Computed values

CsCl-type CdLu (Pm-3m) by r2SCAN+SOC → energy of formation -0.3 eV per atom
trigonal VZr6Sb2 (P31m), Pb_Sb center, substituted fraction x = 1/6 by DFT (r2SCAN) → density of states within about 0.4 eV of the Fermi level 0.822 states/eV per atom
MgZnSiO4 (C2/m), neutral Si vacancy, 28-atom cell by rMS-RPBEl → net spin moment of the cell 4 μB, largest spin moment on one atom 0.721 μB
YTaN2 (R-3m), (10-10) surface, 4.6 Å film by N12 → density of states within about 0.2 eV of the Fermi level 0.335 states/eV per atom
monoclinic InSc2N3 (P2/m), Ga_In center, substituted fraction x = 1/4 by TM (remark: doubtful: it includes the strain energy of another functional's geometry) → substitution energy -0.3 eV
monoclinic TiHfS2Se2 (Pm), 2D form, N = 2 layers by r2SCAN+D3(BJ) → ionization potential 5.8 eV
tetragonal W2VGeSi5 (I4mm) by DFT (r2SCAN) → volume 13 Å³ per atom
tetragonal TaTi4N4 (I4/m), neutral V_Ti center, supercell size: 36 atoms, reference: pure elements by DFT (r2SCAN) → defect formation energy 3.7 eV